With PBE+D3(BJ), we obtain for Bi_Te^{0} (site 1 of 3) in monoclinic ordered Bi2S1.5Te1.5 in Cm (calculated in a cell of 30 atoms) a mean outward relaxation of the nearest neighbours around the defect of -0.060 Å and a maximum host-atom displacement of 0.118 Å.
Calculations on a neutral Se-on-Si antisite in orthorhombic SiSe2 in Ibam (36-atom cell) with PBE+D3(BJ) yield a mean outward relaxation of the nearest neighbours around the defect of 0.223 Å and a maximum host-atom displacement of 0.393 Å.
With GGA-PBE, we obtain for Al_In^{0} in orthorhombic ordered In0.5Al0.5N in Pmc21 (calculated in a cell of 32 atoms) a mean outward relaxation of the nearest neighbours around the defect of -0.211 Å and a maximum host-atom displacement of 0.220 Å.
Calculations on a neutral Te vacancy (site 6 of 7) in W4SeTe7 in Pm (24-atom cell) with rev-vdW-DF2 yield a mean outward relaxation of the nearest neighbours around the defect of -0.142 Å and a maximum host-atom displacement of 0.204 Å.
Calculations on V_Ge^{0} (site 5 of 5) in trigonal ordered PbGe2.5Si2.5 in P3m1 (calculated in a cell of 36 atoms) with r²SCAN yield a mean outward relaxation of the nearest neighbours around the defect of -0.255 Å and a maximum host-atom displacement of 0.285 Å.
Calculations on a neutral Zr vacancy (site 1 of 2) in HfZr2TiO8 in Pm (24-atom cell) with GGA-PBE yield a mean outward relaxation of the nearest neighbours around the defect of 0.147 Å and a maximum host-atom displacement of 0.364 Å.
With r²SCAN, we obtain for a neutral P-on-Ga antisite (site 2 of 3) in Ga6P3Sb2As in P1 (48-atom cell) a mean outward relaxation of the nearest neighbours around the defect of 0.034 Å and a maximum host-atom displacement of 0.264 Å.
With DFT-LDA, we obtain for V_O^{0} in body-centered tetragonal zinc monoxide (calculated in a cell of 32 atoms) a mean outward relaxation of the nearest neighbours around the defect of -0.212 Å and a maximum host-atom displacement of 0.238 Å.
With r²SCAN, we obtain for V_As^{0} (5-fold site) in monoclinic tantalum diarsenide in C2/m (calculated in a cell of 36 atoms) a mean outward relaxation of the nearest neighbours around the defect of 0.052 Å and a maximum host-atom displacement of 0.155 Å.
Calculations on Si_Sn^{0} (8-fold site) in tetragonal ordered Sn0.5Ge0.25Si0.25O2 in I-4 (calculated in a cell of 24 atoms) with GGA-PBE yield a mean outward relaxation of the nearest neighbours around the defect of -0.063 Å and a maximum host-atom displacement of 0.411 Å.
Calculations on a neutral Te-on-Bi antisite (site 3 of 3) in BiTe in P-3m1 (36-atom cell) with PBE+D3(BJ) yield a mean outward relaxation of the nearest neighbours around the defect of 0.064 Å and a maximum host-atom displacement of 0.066 Å.
Calculations on Ge_Sn^{0} (site 2 of 2) in monoclinic ordered Sn0.75Ge0.25O2 in P2/m (calculated in a cell of 24 atoms) with GGA-PBEsol yield a mean outward relaxation of the nearest neighbours around the defect of -0.107 Å and a maximum host-atom displacement of 0.122 Å.
Calculations on a neutral Pb-on-Sn antisite in PbSnSe2 in R-3m (28-atom cell) with GGA-PBEsol yield a mean outward relaxation of the nearest neighbours around the defect of 0.047 Å and a maximum host-atom displacement of 0.050 Å.
With GGA-PBEsol, we obtain for V_Ni^{0} (site 2 of 4) in orthorhombic ordered Ni2Ge0.5Si0.5 in Pmn21 (calculated in a cell of 24 atoms) a mean outward relaxation of the nearest neighbours around the defect of -0.019 Å and a maximum host-atom displacement of 0.113 Å.
With GGA-PBE, we obtain for V_Al^{0} in rhombohedral nickel monoaluminide in R-3m (calculated in a cell of 32 atoms) a mean outward relaxation of the nearest neighbours around the defect of -0.030 Å and a maximum host-atom displacement of 0.068 Å.
Calculations on V_Si^{0} (site 2 of 11) in monoclinic Si11C in Cm (calculated in a cell of 36 atoms) with r²SCAN yield a mean outward relaxation of the nearest neighbours around the defect of -0.284 Å and a maximum host-atom displacement of 0.574 Å.
Calculations on a neutral As vacancy in CuPt-ordered Ga2PAs in R3m (28-atom cell) with GGA-PBE yield a mean outward relaxation of the nearest neighbours around the defect of -0.229 Å and a maximum host-atom displacement of 0.465 Å.
Calculations on V_O^{0} (site 2 of 4) in monoclinic CuGaW2O8 in P2 (calculated in a cell of 24 atoms) with GGA-PBEsol yield a mean outward relaxation of the nearest neighbours around the defect of -0.142 Å and a maximum host-atom displacement of 0.671 Å.
Calculations on V_Ga^{0} (site 3 of 3) in trigonal ordered Ga0.75Al0.25P0.5As0.5 in P3m1 (calculated in a cell of 32 atoms) with GGA-PBEsol yield a mean outward relaxation of the nearest neighbours around the defect of -0.163 Å and a maximum host-atom displacement of 0.350 Å.
With DFT-LDA, we obtain for P_As^{0} (site 2 of 3) in trigonal ordered AlAs0.5P0.5 in P3m1 (calculated in a cell of 48 atoms) a mean outward relaxation of the nearest neighbours around the defect of -0.055 Å and a maximum host-atom displacement of 0.064 Å.
Calculations on V_Cr^{0} in rhombohedral chromic fluoride in R-3c (calculated in a cell of 32 atoms) with GGA-PBE yield a mean outward relaxation of the nearest neighbours around the defect of 0.171 Å and a maximum host-atom displacement of 0.187 Å.
Calculations on V_Hf^{0} in tetragonal ordered Hf0.5Zr0.5GeS in P4mm (calculated in a cell of 24 atoms) with GGA-PBE yield a mean outward relaxation of the nearest neighbours around the defect of 0.009 Å and a maximum host-atom displacement of 0.113 Å.
With GGA-PBEsol, we obtain for Si_C^{0} (site 2 of 2) in 4H-carborundum (calculated in a cell of 32 atoms) a mean outward relaxation of the nearest neighbours around the defect of 0.219 Å and a maximum host-atom displacement of 0.320 Å.
Calculations on V_Ge^{0} in trigonal MgGeNSb in P3m1 (calculated in a cell of 36 atoms) with GGA-PBEsol (remark: doubtful: the result may have an error that comes from the set-up or the analysis) yield a mean outward relaxation of the nearest neighbours around the defect of 0.270 Å.